[DFT-PBEsol] Au₂In (I4/mmm, #139), substitutional Ni on the Au site, 1 of 18 replaced: mean density of states in a window of roughly ±0.4 eV centred on EF = 0.350 states/eV per atom